{"compound": "ScAgZn14", "space_group": "Amm2", "method": "r²SCAN", "minimum Zn–Zn interatomic distance [Å]": 2.53, "minimum Ag–Zn interatomic distance [Å]": 2.70, "minimum Sc–Zn interatomic distance [Å]": 2.75}
{"compound": "CsPuSe2 (cesium plutonium selenide)", "space_group": "R-3m, No. 166", "method": "r²SCAN+rVV10", "hole effective mass in the ab plane [mₑ]": 0.38, "m_h* along c [mₑ]": 4.8}
{"compound": "PdAuGa4 intermetallic", "space_group": "I41/amd, No. 141", "method": "r²SCAN", "real relative permittivity (n² − k²) at 633 nm": -10, "dielectric loss factor ε″ at 633 nm wavelength": 13}
{"compound": "NaTlO2", "space_group": "R-3m", "method": "r²SCAN", "Pugh's ratio B/G": 2.03, "longitudinal speed of sound [km s⁻¹]": 4.28, "transverse speed of sound [km s⁻¹]": 2.33, "average sound velocity [km s⁻¹]": 2.60, "T_Debye [K]": 326, "κ_ph,min [W/mK]": 0.88}
{"compound": "Nd3Ru2Ge2 (neodymium ruthenium germanide)", "space_group": "Pbcm, No. 57", "method": "r²SCAN", "principal component of the electric field gradient at the ruthenium site [×10²¹ V/m²]": 15.5, "η of the EFG at Ru": 0.45, "magnitude of the Ru quadrupole coupling constant [MHz]": 172, "max. NQR freq. (Ru) [MHz]": 49.8}
{"compound": "C29H33BNO2P", "space_group": "P1, No. 1", "method": "HSE", "calculated minimum direct band gap [eV]": 4.43, "calculated band gap with SOC [eV]": 4.38}
{"compound": "Y2NiRuGa4", "space_group": "Amm2", "method": "r²SCAN", "minimum Ni–Ga interatomic distance [Å]": 2.47, "minimum Ru–Ga interatomic distance [Å]": 2.56, "minimum Y–Ru interatomic distance [Å]": 2.84, "minimum Y–Ni interatomic distance [Å]": 2.85}
{"compound": "Ag3AlTe4", "space_group": "I-42m", "method": "r²SCAN+rVV10", "remark": "metallic, and in good metals electrons carry most of the heat", "Pugh's ratio B/G": 8.68, "longitudinal speed of sound [km s⁻¹]": 3.12, "transverse speed of sound [km s⁻¹]": 0.99, "average sound velocity [km s⁻¹]": 1.12, "T_Debye [K]": 107, "κ_ph,min [W/mK]": 0.29}
{"compound": "Pb3WO6 (lead tungsten oxide)", "space_group": "P21/c, No. 14", "method": "r²SCAN+rVV10", "principal component of the electric field gradient at the tungsten site [×10²¹ V/m²]": 20.9, "η of the EFG at W": 0.56}
{"compound": "K2Sc2ZrTe6 (potassium scandium zirconium telluride)", "space_group": "C2/m, No. 12", "method": "r²SCAN+rVV10", "mean atoms-in-molecules (AIM) basin volume for K [Å3]": 22.8, "mean atoms-in-molecules (AIM) basin volume for Sc [Å3]": 11.8, "mean atoms-in-molecules (AIM) basin volume for Zr [Å3]": 15.1, "mean atoms-in-molecules (AIM) basin volume for Te [Å3]": 47.2}
{"compound": "Sc2NiP (scandium nickel phosphide)", "space_group": "Amm2, No. 38", "method": "r²SCAN", "C_abs/V of a small sphere in water (400–700 nm) [μm²/μm³]": 17, "C_abs/V of a small sphere in water (700–1350 nm) [μm²/μm³]": 5.8}
{"compound": "ZnNi2Se3", "space_group": "P-3m1", "method": "r²SCAN", "mean ε2 over 800–2500 nm (interband only, no Drude term)": 30}